Simulation summary

NiAu3 (I4/mmm, no. 139); r²SCAN; density of states within about 0.2 eV of the Fermi level 0.552 states/eV per atom; Drude plasma energy (mean over directions) 6.131 eV; Drude plasma energy (in the basal plane) 6.101 eV; Drude plasma energy (along c) 6.189 eV; resistivity times mean free path, ρλ (mean over directions) 9.252 10⁻¹⁶ Ω m²; resistivity times mean free path, ρλ (in the basal plane) 9.391 10⁻¹⁶ Ω m²
YScPdPt (Amm2, no. 38), lattice parameters set to YScPdCu values; r2SCAN+SOC; density of states within about 0.2 eV of the Fermi level 0.653 states/eV per atom; mean Fermi velocity 4.104 10⁵ m/s
CaMn2As2 (P-3m1, no. 164); r²SCAN (remark: not the ground state); density of states within about 0.2 eV of the Fermi level 0.287 states/eV per atom; spin polarisation near the Fermi level -52.14 %; largest spin moment on one atom 4.454 μB
Ni6GeSi2 (P-6, no. 174); GGA-PBEsol; density of states within about 0.2 eV of the Fermi level 0.341 states/eV per atom; shear modulus (Hill average) 70.86 GPa; Young's modulus (Hill average) 190.8 GPa; elastic constant C11 334.6 GPa; elastic constant C12 170.4 GPa; elastic constant C13 183.7 GPa
Sc2IrAg (Fm-3m), on the lattice of Sc2IrCu; r²SCAN; density of states within about 0.2 eV of the Fermi level 0.501 states/eV per atom; mean Fermi velocity 5.265 10⁵ m/s
Co2PdSn4 (R-3m, no. 166), (0001) biaxial strain, ε∥ = +2.25%, ε⊥ = 0; AM05; density of states within about 0.2 eV of the Fermi level 0.680 states/eV per atom
Ir2GaAl (P4/mmm, no. 123); r2SCAN+rVV10; density of states within about 0.2 eV of the Fermi level 0.354 states/eV per atom; mean Fermi velocity 3.389 10⁵ m/s
ZnY3N (Pmmm, no. 47); WC; density of states within about 0.2 eV of the Fermi level 0.739 states/eV per atom
Ca2PdSn3 (Cm, no. 8); HSE06; density of states within about 0.2 eV of the Fermi level 0.304 states/eV per atom
Ca4CoCuAg2N2 (I4/mmm); HSE06; density of states within about 0.2 eV of the Fermi level 0.358 states/eV per atom; spin polarisation near the Fermi level -21.39 %; largest spin moment on one atom 1.858 μB
AlPt5P (P4/mmm, no. 123); HSE06; density of states within about 0.2 eV of the Fermi level 0.096 states/eV per atom
Ti5Al (Cmmm, no. 65); r²SCAN; density of states within about 0.2 eV of the Fermi level 1.183 states/eV per atom; Drude plasma energy (mean over directions) 2.917 eV; resistivity times mean free path, ρλ (mean over directions) 12.84 10⁻¹⁶ Ω m²
Mg2Pd2Ga (Immm); GGA-PBEsol; density of states within about 0.2 eV of the Fermi level 0.356 states/eV per atom; shear modulus (Hill average) 34.80 GPa; Young's modulus (Hill average) 92.86 GPa; Poisson's ratio (Hill average) 0.334; longitudinal speed of sound in a polycrystal 4.671 km/s; transverse speed of sound in a polycrystal 2.331 km/s
LaAuSb2 (P4/nmm, no. 129), lattice parameters set to LaCoSb2 values; GGA-PBEsol; density of states within about 0.2 eV of the Fermi level 0.330 states/eV per atom
ZrV5Ga2N2 (Amm2, no. 38); r²SCAN; density of states within about 0.2 eV of the Fermi level 0.754 states/eV per atom
TaSi2C3 (P3m1, no. 156); WC; density of states within about 0.2 eV of the Fermi level 0.407 states/eV per atom